{"compound": "pristine Ru(0001)", "system": "band of the antisymmetric Ru-N stretch of NH bonded to N and two Ru (mixed with the skeletal bend at NH bonded to N and two Ru; one mode per cell) at the reacting site after the step N2H4 → NHNH2* + H* (N2H4 dissociates at a bond to H), A_cell = 1.0 nm²", "method": "DFT-PBEsol", "remark": "the product may have lower forms", "average bond length for the stretching mode [Å]": 2.098}
{"compound": "surface reaction NH3(ads) + F(ads) → NH2(ads) + HF(ads) on Ir(111)", "method": "RPBE//rev-vdW-DF2", "remark": "not checked against measurements", "reaction energy at infinite separation of the adsorbed species [eV]": 0.29}
{"compound": "a-In-Ga-O (cation ratio In:Ga = 1:1)", "system": "O atom (bonded to 2 In and 1 Ga; 3.79 Å from the defect) at interstitial H (charge -1; as a hydroxyl; nearest metals In at 2.7 Å, In at 2.7 Å, Ga at 2.9 Å, In at 3.0 Å and In at 3.0 Å)", "method": "LAK on r2SCAN geometries", "remark": "such values missed their lab check; a learned potential made the glass; metals trap two of the electrons, and in HSE06 such forms are almost never as stable as charge +1", "¹⁷O quadrupolar coupling constant C_Q [MHz]": 3.78}
{"compound": "amorphous InGaZnO4", "system": "Ga atom (neighbours O at 1.91, 1.93, 1.96 and 2.17 Å; H at 1.67 Å; nearest metal Ga at 3.10 Å; 1.67 Å from the defect) at an O vacancy holding one H (charge +1; as H on metal; the missing O was bonded to 1 In, 1 Ga and 1 Zn; nearest metals Ga at 2.0 Å, In at 2.3 Å, Zn at 2.5 Å, Ga at 2.8 Å and Ga at 3.2 Å)", "method": "LAK on r2SCAN geometries", "remark": "such values missed their lab check; a learned potential made the glass", "NQCC C_Q for Ga-71 [MHz]": -21.6, "asymmetry parameter η of the electric field gradient tensor": 0.24}
{"compound": "Sc-doped polar orthorhombic ZrO2 (Pca2₁) with Sc on 6.25% of cation sites and charge-compensating vacancies on 1.56% of O sites", "system": "ε = +1% (biaxial), (001) film, Zr30Sc2O63 SQS supercell, uniform P reversal along the tetragonal-mediated path", "method": "DFT-PBEsol", "remark": "the same calculation in r2SCAN+rVV10 missed its lab check; real films switch at far lower fields", "intrinsic E_c from the steepest slope of the path (forward) [MV/cm]": 8.6, "intrinsic switching field from the maximum slope of the energy path, backward [MV/cm]": 7.9}
{"compound": "high-Σ asymmetric grain boundary in fcc Cu (Σ75, 52.2°, planes (3 -4 0)/(2 -11 10)) with interstitial H", "system": "stability rank 2 (of 151 sites, from the most stable down) by ML interatomic potential, 1.04 solute atoms per nm² of area", "method": "DFT-r2SCAN", "nearest-neighbor H-Cu distance (shortest) [Å]": 1.75, "Bader charge q_B of the H impurity [e]": -0.29, "Voronoi volume of the hydrogen solute atom [Å3]": 7.6}
{"compound": "Al at the Cu(111)/TaN(0001) coincidence interface with N-terminated WC-type TaN", "system": "Γ = 1/0.66 atoms/nm², 4:3 interface supercell, twisted by 30°, TaN lattice strained -0.6% and -0.6%", "method": "DFT-r2SCAN", "remark": "not checked against measurements; an idealized interface, with no sites tried inside the TaN; the fracture surfaces are metastable", "E_seg,FS (solute, bulk Cu substitutional site to Cu fracture surface, negative if bound) [eV]": -0.18}
{"compound": "amorphous In-Ga-Zn oxide (In:Ga:Zn = 1:1:4)", "system": "O atom (bonded to 2 In and 2 Zn at 1.90 to 2.51 Å), defect-free, quenched sample 2", "method": "r2SCAN with semicore states", "remark": "such values missed their lab check; a learned potential made the glass; the sign means little, as η is near 1", "¹⁷O quadrupolar coupling constant C_Q [MHz]": -2.59}